{"formula": "Cu3Cr8SnS16", "sg": "R3m", "case": "(10-14) surface, ending in half a plane of Cu over Cr4S8", "xc": "DFT-r2SCAN", "electron work function [eV]": 5.38}
{"formula": "SnZnCu₂Te₃Se(010)", "sg": "No. 8", "case": "top layer half a plane of CuTe, then ZnSnTeSe", "xc": "r²SCAN+rVV10", "electron work function [eV]": 4.95}
{"formula": "GaCa₃O(210)", "sg": "No. 221", "case": "top layer Ca₂O, then CaGa", "xc": "DFT-r2SCAN", "electron work function [eV]": 2.45}
{"formula": "Cr₂Y₂Si₂C(100)", "sg": "No. 12", "case": "top layer half a plane of Y, then Si", "xc": "DFT-r2SCAN", "electron work function [eV]": 3.49}
{"formula": "NiPt2Ag", "sg": "R-3m", "case": "(10-11) surface, ending in half a plane of Ni over Pt", "xc": "DFT-r2SCAN", "electron work function [eV]": 4.97}
{"formula": "Sn₄Sr(150)", "sg": "No. 63", "case": "top layer SrSn, then 6 Sn", "xc": "DFT-r2SCAN", "electron work function [eV]": 3.66}
{"formula": "Sc₄Te₄Se(101)", "sg": "No. 12", "case": "top layer Sc₄Te₄Se, then Sc₄Te₄Se", "xc": "r²SCAN+rVV10", "electron work function [eV]": 3.94}
{"formula": "PdNiLaSi₂(103)", "sg": "No. 119", "case": "top layer Pd, then Si", "xc": "DFT-r2SCAN", "electron work function [eV]": 3.67}
{"formula": "TiLaGe₃(0001)", "sg": "No. 194", "case": "top layer Ti, then LaGe₃", "xc": "DFT-r2SCAN", "electron work function [eV]": 2.65}
{"formula": "Cu₃Mn(001)", "sg": "No. 139", "case": "top layer 2 Cu, then MnCu", "xc": "DFT-r2SCAN", "electron work function [eV]": 4.43}
{"formula": "Pt2NiGe", "sg": "Fmmm", "case": "(111) surface, ending in Pt over PtGe", "xc": "DFT-r2SCAN", "electron work function [eV]": 5.20}
{"formula": "RhY₃(001)", "sg": "No. 62", "case": "top layer Rh, then Y", "xc": "DFT-r2SCAN", "electron work function [eV]": 3.26}
{"formula": "ZrPtSn", "sg": "F-43m", "case": "(110) surface, ending in ZrPtSn over ZrPtSn", "xc": "DFT-r2SCAN", "electron work function [eV]": 4.17}
{"formula": "Cr2TiS4", "sg": "C2/m", "case": "(100) surface, ending in Cr over 2 S", "xc": "DFT-r2SCAN", "electron work function [eV]": 5.42}
{"formula": "FeAl6", "sg": "Cmcm", "case": "(110) surface, ending in Al over 2 Al", "xc": "DFT-r2SCAN", "electron work function [eV]": 4.49}
{"formula": "Y₅LaS₆(001)", "sg": "No. 12", "case": "top layer LaY₂, then 3 S", "xc": "DFT-r2SCAN", "electron work function [eV]": 3.50}
{"formula": "NiBaS₂(001)", "sg": "No. 129", "case": "top layer S, then Ba", "xc": "DFT-r2SCAN", "electron work function [eV]": 3.98}
{"formula": "WNb₉O₂₅(001)", "sg": "No. 5", "case": "top layer O, then O", "xc": "r²SCAN+U", "electron work function [eV]": 8.73}
{"formula": "HfRh4Zn3", "sg": "P4/mmm", "case": "(100) surface, ending in HfRh2Zn over Rh2Zn2", "xc": "DFT-r2SCAN", "electron work function [eV]": 4.49}
{"formula": "InRu₄Zr₃(0001)", "sg": "No. 166", "case": "top layer half a plane of In, then Ru", "xc": "DFT-r2SCAN", "electron work function [eV]": 4.31}
{"formula": "CoErSi(001)", "sg": "No. 62", "case": "top layer Er, then Si", "xc": "DFT-r2SCAN", "electron work function [eV]": 2.30}
{"formula": "Al₈Ni₂Ca(110)", "sg": "No. 55", "case": "top layer Al, then Al (out of 3 Al) and Al", "xc": "DFT-r2SCAN", "electron work function [eV]": 4.12}
{"formula": "Au₃LaGe(001)", "sg": "No. 8", "case": "top layer half a plane of Au, then La", "xc": "DFT-r2SCAN", "electron work function [eV]": 3.56}
{"formula": "Al₃GaCu₂(001)", "sg": "No. 115", "case": "top layer Cu, then 2 Al", "xc": "DFT-r2SCAN", "electron work function [eV]": 3.96}
{"formula": "Zn₃RhCa₂(0001)", "sg": "No. 166", "case": "top layer Ca, then Rh", "xc": "DFT-r2SCAN", "electron work function [eV]": 3.02}
{"formula": "Sr₆Li₂₃(110)", "sg": "No. 225", "case": "top layer half a plane of Li, then 2 Sr", "xc": "DFT-r2SCAN", "electron work function [eV]": 2.80}
{"formula": "CaRh3B2", "sg": "P6/mmm", "case": "(10-10) surface, ending in B over 2 Rh", "xc": "DFT-r2SCAN", "electron work function [eV]": 5.19}
{"formula": "Zr₂N(100)", "sg": "No. 136", "case": "top layer Zr, then N", "xc": "DFT-r2SCAN", "electron work function [eV]": 3.41}
{"formula": "Ga₂Co₂₁B₆(111)", "sg": "No. 225", "case": "top layer 7 Co, then Co", "xc": "DFT-r2SCAN", "electron work function [eV]": 4.80}
{"formula": "CuZrGe₂(001)", "sg": "No. 129", "case": "top layer half a plane of Ge, then Zr", "xc": "DFT-r2SCAN", "electron work function [eV]": 4.88}
{"formula": "Ho2Al3Si2", "sg": "C2/m", "case": "(001) surface, ending in Si over Ho", "xc": "DFT-r2SCAN", "electron work function [eV]": 3.81}
{"formula": "CsCl-type HgHo(100)", "case": "top layer Ho, then Hg", "xc": "DFT-r2SCAN", "electron work function [eV]": 3.29}